2H-MoSe2:Nb (P63/mmc, [Nb] = 6.7×10²⁰ cm⁻³, 4.17% of Mo sites), ordered uncharged dopants in a bulk layered crystal, r2SCAN+rVV10-optimized lattice of the undoped material, spin-orbit effects ignored; HSE06 on r2SCAN+rVV10 geometries (remark: this method missed its lab check); plasma effective mass of holes (undoped host, rigid bands, same carrier density): 0.911 m0; unscreened Drude plasma frequency of the pure host with equivalent rigid-band hole doping: 1.01 eV
a-SiO2 with 4.1 surface OH sites per nm², band of the wag of CH2 bonded to C and Si (one mode per cell) at the reacting site after the step O-H* + Si(nPr)Cl3 → O-Si(nPr)Cl2* + HCl, supercell cross-section 1.5 nm²; DFT (PBEsol) (remark: such values missed their lab check in r2SCAN+rVV10; one small patch, and a learned potential made the glass; the product may have lower forms); harmonic normal-mode frequency: 1175 cm⁻¹
Ta(NH2)Br* → Ta(NH2)* + Br* on the N-terminated ε-TaN(10-11) surface; harmonic transition-state theory on optB88-vdW//rev-vdW-DF2 (remark: the same calculation in rev-vdW-DF2 missed its lab check on barriers); log10(kf/s⁻¹) at 200 °C: 7.2; log10(kf/s⁻¹) at 300 °C: 8.3; log10(kf/s⁻¹) at 400 °C: 9.1; log10 kb (s⁻¹ per site, unit coverages) at 300 °C: 9.6
amorphous InGaZnO4 with 6.9 OH per nm², surface Zn atom (bonded to 3 O, and to Cl of the adsorbate; 0.6 Å below the adsorbate-free surface's top heavy atom) beside intact adsorbed ZnCl2, coverage 0.86 per nm²; PBEsol ΔSCF on r2SCAN+rVV10 geometries (remark: its lab check passed, but had no case like this; one small patch, and a learned potential made the glass; the surface is metastable, as it has a lower form; its calibration, in a metal, may not carry over; a bond of the surface opens); Zn 2p3/2 core-level binding energy (CLBE, from the surface's pre-adsorption vacuum level, aligned to one measured peak): 1026.41 eV
amorphous In-Ga-Zn oxide (In:Ga:Zn = 3:2:1), O atom (bonded to 3 In and 1 Zn; 3.70 Å from the defect) at interstitial H (charge -1; as H on metal; nearest metals Ga at 1.6 Å, In at 2.5 Å, In at 2.7 Å, Ga at 3.2 Å and Ga at 3.3 Å); HSE06 on r2SCAN geometries (remark: such values missed their lab check; a learned potential made the glass; usually not the lowest form at this charge; includes a lasting rearrangement of the glass); oxygen-17 quadrupolar coupling C_Q: 1.89 MHz
gaseous ZrBr3, name: zirconium tribromide; ωB97M-V without VV10//ωB97X-D3(BJ); permanent dipole moment: 0.01 D
pristine Mo(110), reaction InMe3 → InMe2* + Me* (InMe3 = trimethylindium) at a full inhibitor layer of aniline (bound by aniline → C6H6N* + ½ H2; 2.6 per nm²), less one molecule per cell,, 1.54 nm² supercell, gas pressure 10 Pa; transition-state theory on optB88-vdW//r2SCAN+rVV10 (remark: not checked against measurements; an upper limit; with estimated vibrations); log10 of the reaction probability per surface collision at 250 °C: 0.0
Zr–O bond cleavage in Zr(OH)2F-OZr(OH)3 (a cluster model of ZrO2) by HF in aqueous solution, 3 extra explicit H2O, [etchant] = 1 M, incoming ligand coordinates to the metal first; r2SCAN-D4/SMD//B3LYP-D4 (remark: this method missed its lab check; the change with temperature is unreliable; another path, with a much lower barrier, may be taken instead; the metal has fewer neighbors than in many solids, so may react far more easily than its film; the metal may hold too few waters; ωB97M-V's barriers on metals are below measured ones; forms with a further bridge, which can be much lower, were left out); log10 of the Eyring rate constant per bond (s⁻¹) at 80 °C and 1 M etchant: 8.1
rhombohedral Sb2Te3 (space group R-3m), Mg on Sb's site, in the growth that favours it most, with chemical potentials relative to the elements of -1.96 eV for Mg and -0.19 eV for Sb; r2SCAN+rVV10 with HSE06 band edges (remark: an unsure finite-size correction; not checked against measurements); E_form at the VBM (q = -1): 0.14 eV; formation energy with the Fermi level at midgap: -0.07 eV
otherwise hydrogen-terminated 4H-SiC(0001) surface with steps one bilayer high, reaction SiH2(g) + CH3* → CH2(SiH3)* (insertion in a surface bond) at a surface C atom at a step's edge, neighbouring C atom carrying H, lateral cell area 2.62 nm²; ωB97M-V//r2SCAN+rVV10 with a CCSD(T) cluster correction (remark: not checked against measurements); activation energy from the adsorbed state: 1.24 eV; activation energy of the reverse reaction: 2.90 eV
aqueous cleavage of the Si-H bond of Si(SiH3)3-H (a cluster model of silicon) by water (helped by ethylenediamine), associative pathway, 3 additional explicit waters, etchant concentration 1 mol/L; ωB97M-V/SMD//B3LYP-D4 (remark: this method missed its lab check); Gibbs free energy of the reactant complex relative to the separated reactants at 25 °C: 23.7 kJ/mol; first transition-state free energy referenced to the reactants at infinite separation (silicon–oxygen bond formation, 25 °C): 72.3 kJ/mol; Gibbs free energy of the intermediate (adduct) relative to the separated reactants at 25 °C: 58.1 kJ/mol; Gibbs energy change from the separated reactants to transition state 2 (Si–H bond scission accompanied by hydrogen transfer) at 25 °C: 90.5 kJ/mol; Gibbs free energy of the product complex relative to the separated reactants at 25 °C: -20.9 kJ/mol
Si-site C near the boundary between SiO2 and polar-face 4H-SiC, interface 1: SiO2 on the (0001) Si-polar face of 4H-SiC, site 3.2 Å into the 4H-SiC, 4 C neighbours; hybrid DFT (HSE06) (remark: one site in one model; one charge is only metastable; this method missed its lab check); E(+1/0) − EV in terms of the 4H-SiC valence band edge: -0.34 eV; energy of the 4H-SiC CBM above the +1/0 transition level: 3.47 eV; (+1/0) charge transition level above the a-SiO2 VBM: 1.79 eV; thermodynamic transition level (+1/0), energy below the conduction band minimum of amorphous SiO2: 5.68 eV; E(0/-1) − EV in terms of the 4H-SiC valence band edge: 3.40 eV; energy of the 4H-SiC CBM above the 0/-1 transition level: -0.26 eV
corundum (aluminum(III) oxide), C–C complex (C_O–C_O), charge +2, atom: C with 1 C at 1.25 Å and 3 Al at 2.01 to 2.13 Å, part of the defect; r2SCAN ΔSCF (remark: such values missed their lab check); initial-state contribution to the C 1s core-level shift relative to substitutional C on the Al site in charge state +1: -6.41 eV
a shorted capacitor of polar (Pca21) Hf0.5Zr0.5O2 (001) between Mo(110) electrodes, 8 cation planes thick, ordered alloy, bcc Mo strained to fit the film, abrupt single-domain model, polarization counted from cubic fluorite, with 1/6 O removed for each outermost cation at its top interface, polarized away from the top interface; r2SCAN+rVV10 (remark: not checked against measurements; includes any change in the interface's reconstruction); uncorrected ΔE_red (stoichiometric → reduced interface, vs. O2 at 0 K): 4.50 eV per O removed
titanium disilicide (TiSi2) (space group Cmcm), Si excess of 0.2 at.%; RPBE + dilute-defect thermodynamics (remark: the same calculation in r2SCAN missed its lab check on diffusion in compounds; a lower path may exist); effective diffusion activation energy along [100] at 300 °C, Ti vacancy mechanism, sum of formation and migration energies: 3.75 eV; Q_eff for a-axis diffusion via divacancies at 300 °C, E_f + Em: 3.37 eV; effective diffusion activation energy Ea at 300 °C, Ti self-interstitial mechanism, a direction, sum of formation and migration energies: 7.39 eV
0.25 ML O(hcp)/Ru(0001)-(2×2), C atom (bonded to N and 3 C) of intact adsorbed tBuNH2, surface coverage 0.99 nm⁻²; PBEsol ΔSCF on r2SCAN+rVV10 geometries (remark: not checked against measurements; the hole is probably overscreened in this small cell); core-level C 1s binding-energy shift (relative to C bonded to N and 3 C in gaseous tBuNH2, after adding the adsorbate-free surface's work function): -0.23 eV